DFT-LDA predicts that a neutral N interstitial in ScSbTe (I4/mmm) (30-atom cell, from the pure elements) (remark: doubtful: it includes the strain energy of another functional's geometry) has an E_f of 0.73 eV.
DFT (r2SCAN) gives neutral Rb(i) in LiRbTeCl6 (P312, No. 149) (27-atom simulation cell, with respect to the elemental phases) an E_f of -1.51 eV.
hybrid DFT (HSE06) predicts that the (100) surface of Y2Pd2In (P4/mbm) (15.3 Å film) has a calculated band gap E_g of 0.00 eV.
hybrid DFT (HSE06) predicts that a (110) film of CoPt5 (about 8 Å thick ({100} on the underlying cubic axes), with Fe for the outermost Co) has a magnetic moment per atom of 0.70 Bohr magnetons per atom.
OFR2 gives Y2OBr2 (C2/m, No. 12) (remark: doubtful: the gap is so narrow that the bands may be crossed or inverted) a calculated E_g^dir of 0.113 eV.
BEEF-vdW gives a neutral Cr-on-Rh antisite in Cr2RhN (P-6m2) (36-atom cell, from the pure elements) (remark: doubtful: it includes the strain energy of another functional's geometry) an E_f of 0.25 eV.
r2SCAN+SOC predicts that the (100) facet of Pt4BaSi4 (I4/m, No. 87) (film thickness 8.4 Å) has a density of states within about 0.2 eV of the Fermi energy of 0.340 states/eV per atom.
DFT (r2SCAN) predicts that neutral Fe(Ni) (site 2 of 2) in Ni6RhFe (P-6m2, No. 187) (24-site supercell) has an average outward movement of the atoms coordinating the defect site of 0.007 Å and a maximum host-atom displacement of 0.014 Å.
DFT-LDA gives Sc2Se3 (C2/c) a calculated largest eigenvalue gap in the neighborhood of the Fermi level of 0.467 eV and a calculated E_LUMO − E_HOMO of 0.467 eV. When Sc2Se3 (Fddd) is measured, the band gap is 2.13 eV.
PET-MAD-S 1.6 (machine-learned potential) gives Sn2CdMgK4 (P-6m2, No. 187) a shear modulus (VRH average) of 12.08 GPa, a Hill-averaged Young's modulus of 28.35 GPa, an elastic stiffness constant C11 of 41.61 GPa, an elastic stiffness constant C12 of 8.67 GPa, an elastic stiffness constant C13 of 7.19 GPa and an elastic stiffness constant C33 of 15.36 GPa.
DFT (r2SCAN) gives the (10-10) surface of Y3Rh2NiIn3 (P-62m) (19.3 Å film) a density of states within about 0.2 eV of the Fermi energy of 0.620 states/eV per atom.
DFT (r2SCAN) predicts that neutral V(Mg) in CuMgCa (P31m, No. 157) (27-site supercell) has an average outward movement of the atoms coordinating the defect site of 0.013 Å and a maximum host-atom displacement of 0.301 Å.
DFT (r2SCAN) predicts that neutral V(Pt) in In3PtBa (P4/nmm, No. 129) (30-site supercell) has an average outward movement of the atoms coordinating the defect site of -0.007 Å and a maximum host-atom displacement of 0.097 Å.
PET-OMat-S (machine-learned potential) predicts that a neutral Sn vacancy in SnGeSi2Se8 (C2) (48-atom cell, from the pure elements) has an E_f of 3.55 eV.
HSE06+D3 predicts that CuAgC8N6 (Cm) has a calculated band gap E_g of 4.33 eV.
DFT (r2SCAN) predicts that Mo(Pb) in galena (PbS) (Fm-3m, No. 225) (sublattice concentration 1/16) has a unit cell dimension a of 5.932 Å, a mean dopant–neighbour distance over the 6 closest atoms of 2.621 Å and a lattice volume change on a per-atom basis of -2.068 %.
optB86b-vdW predicts that Al substituting for Zn in Ni3ZnC (Pm-3m) (1 in 8) has a density of states within about 0.4 eV of the Fermi energy of 0.669 states/eV per atom.
DFT (PBEsol) predicts that Fe(Co) (12-fold site) in Co9YLa2 (C2/m, No. 12) (sublattice concentration 1/27) has a density of states within about 0.4 eV of the Fermi energy of 1.388 states/eV per atom, a degree of spin polarisation around E_F of -54.88 %, a total magnetic moment per cell of 29.12 μ_B and a largest local spin magnetic moment μ_spin of 2.158 μ_B.
DFT (PBEsol) gives the (001) facet of SnInCu2 (Pmmn, No. 59) (film thickness 7.1 Å) a surface energy γ of 0.95 J m⁻².
DFT (r2SCAN) gives the (100) facet of RuPdSrGe2 (I-4m2, No. 119) (film thickness 6.3 Å) an average nearest-neighbor distance of 2.578 Å, a height difference between the highest and lowest nuclei in the film of 4.642 Å and a minimum nearest-neighbour distance of 2.376 Å.
optB88-vdW gives neutral Ba(i) in PbTi2Ba3O9 (P-3m1, No. 164) (30-atom simulation cell, with respect to the elemental phases) (remark: doubtful: it includes the strain energy of another functional's geometry) an E_f of 5.59 eV.
SOGGA predicts that the (100) facet of SnCo2Zr2 (P4/mbm, No. 127) (film thickness 10.6 Å) has a work function Φ of 3.47 eV.
DFT (r2SCAN) gives Zn3CdSe2Te2 (P3m1, No. 156) a formation energy of -0.63 eV atom⁻¹.
hybrid DFT (HSE06) gives the (001) facet of In3Pd2Sr2 (C2/m, No. 12) (film thickness 13.9 Å) a work function Φ of 3.65 eV.
r2SCAN+D3(BJ) gives Cu2SrSe2 (P-3m1, No. 164) a calculated E_g^dir of 1.026 eV.
DFT (r2SCAN) gives Cu3Si (C2/m, No. 12) a density of states within about 0.4 eV of the Fermi energy of 0.288 states/eV per atom.
HSE06+SOC gives Cl substituting for Te (site 1 of 3) in Sr6SeTe5 (C2/m) (1 in 15) (remark: doubtful: the cells may be in different spin or electronic states, so their differences needn't come from the stated change) a calculated largest eigenvalue gap in the neighborhood of the Fermi level of 2.066 eV.
DFT (r2SCAN) predicts that the (10-11) surface of Ti2V2W3 (R-3m) (11.2 Å film) has a magnetic moment per atom of 0.57 Bohr magnetons per atom.
DFT (PBEsol) gives neutral V(Ni) in ZnNi2Mn (P4/mmm, No. 123) (32-site supercell) (remark: doubtful: it relaxed to a cell whose proportions differ from the given one's by over 8%) a density of states within about 0.4 eV of the Fermi energy of 0.516 states/eV per atom, a degree of spin polarisation around E_F of -15.85 %, a total magnetic moment per cell of 36.52 μ_B and a largest local spin magnetic moment μ_spin of 3.526 μ_B.
hybrid DFT (HSE06) gives the (10-10) surface of SrAgCu2Sb2 (P-3m1) (7.6 Å film) (remark: doubtful: it includes the strain energy of another functional's geometry) a surface energy γ of 0.71 J m⁻².
PET-OMAD-S (machine-learned potential) predicts that MgCdZn3Te5 (Cm) has a volume of 30.2 A^3/atom.
DFT (r2SCAN) gives neutral In(i) in InZnZr2 (P4/mmm, No. 123) (32-site supercell) (remark: doubtful: a label or description may not fit the structure that was computed) a maximum host-atom displacement of 3.114 Å.